VTa₄C₂N₃ in P3m1, No. 156; SevenNet-0 (machine-learned potential); shear modulus (Hill average) 82.20 GPa; Young's modulus (Hill average) 224.2 GPa; elastic constant C11 421.9 GPa; elastic constant C12 175.1 GPa; elastic constant C13 177.4 GPa; elastic constant C33 582.1 GPa
PdRb₂F₃Br in Amm2, No. 38; GAM; formation energy -1.96 eV/atom
LiLuNiSn in F-43m, -2% biaxial strain in the (001) plane; mBJ; calculated band gap 0.35 eV
AlGa₂In₂As₅ in R3m, No. 160; HSE12; calculated smallest direct gap 0.988 eV
Al₂GaInSb₂As₂ in Cm, No. 8; MACE-MPA-0 (machine-learned potential); volume 22.4 Å³/atom
D022 Al₃Nb, biaxial ε∥ = -1.6%, (110) plane; r2SCAN meta-GGA; density of states within about 0.2 eV of the Fermi level 0.142 states/eV per atom; energy relative to the unstrained cell 9.191 meV/atom; mean in-plane stress, positive in tension -6.056 GPa
GaZrSc₂O in P4/mmm, No. 123; r2SCAN meta-GGA; density of states within about 0.2 eV of the Fermi level 0.678 states/eV per atom; Drude plasma energy (mean over directions) 3.736 eV; Drude plasma energy (in the basal plane) 3.720 eV; Drude plasma energy (along c) 3.767 eV; resistivity times mean free path, ρλ (mean over directions) 13.45 10⁻¹⁶ Ω m²; resistivity times mean free path, ρλ (in the basal plane) 12.56 10⁻¹⁶ Ω m²
BaMgSnSe4 in P4/nbm; PET-OMAD-S+D3(BJ) (machine-learned potential); shear modulus (Hill average) 13.48 GPa; Young's modulus (Hill average) 34.55 GPa; elastic constant C11 51.46 GPa; elastic constant C12 13.27 GPa; elastic constant C13 11.78 GPa; elastic constant C33 61.45 GPa
RbSrMg4 in F-43m; DFT (PBEsol); shear modulus (Hill average) 11.65 GPa; Young's modulus (Hill average) 29.53 GPa; elastic constant C11 35.14 GPa; elastic constant C12 14.11 GPa; elastic constant C44 12.48 GPa; Drude plasma energy (mean over directions) 3.871 eV
InTlKBr₃ in Imm2, No. 44; DFT-LDA; volume 33.0 Å³/atom
Ga₄PN₃ in Pm3̄m, No. 221; DFT (PBEsol); volume 11.4 Å³/atom
GaZnZr in F4̄3m, No. 216; PET-OMat-S (machine-learned potential); formation energy -0.16 eV/atom